Calculated properties

Crystal, System, Functional, Remark, Result
a-InGaZnO₄ cooled at a rate of 270 × 10¹² K/s, "In atom (bonded to 6 O; 3.79 Å from the defect) at an O vacancy (charge +2; the missing O was bonded to 1 In and 3 Zn; nearest metals Zn at 1.9 Å, Zn at 2.1 Å, In at 2.6 Å, Zn at 2.9 Å and Ga at 3.3 Å)", r2SCAN, "not checked against measurements; a learned potential made the glass; includes a lasting rearrangement of the glass; without the cell's charged background, about 0.2 eV higher per unit of positive charge; with the core hole its sign may differ", In 1s BE shift (initial state only) vs. mean In BE of the defect-free film -0.06 eV; initial-state ΔBE(In 1s) vs. the same atom without the defect 0.27 eV
amorphous SiO2 with 4.1 Si-CH3 per nm², "etch step (*O)2Si(CH3)2 + H2O(g) → (*O)2Si(CH3)(OH) + CH4(g) (H2O replacing CH3), at the Si that starts bonded to O at 1.64, O at 1.65, C at 1.84 and C at 1.85 Å, whose 1.85 Å bond breaks, 1.45 nm² cell", transition-state theory on HSE06-D3(BJ)//r2SCAN+rVV10 with a ωB97M-V cluster correction, r2SCAN+rVV10 missed its lab check on barriers; may include the release of crowding strain; one patch of a glass that a learned potential made; one site of one small amorphous model, log base 10 of the number of barrier crossings per second per open site from the gas at 25 °C and 1 Torr -31.5; log base 10 of the number of barrier crossings per second per open site from the gas at 250 °C and 1 Torr -17.1; log base 10 of the number of barrier crossings per second per open site from the gas at 600 °C and 1 Torr -9.3; log₁₀[k(25 °C)/s⁻¹] for reaction from the adsorbed complex -27.3; log₁₀[k(250 °C)/s⁻¹] for reaction from the adsorbed complex -11.0; log₁₀[k(600 °C)/s⁻¹] for reaction from the adsorbed complex -2.3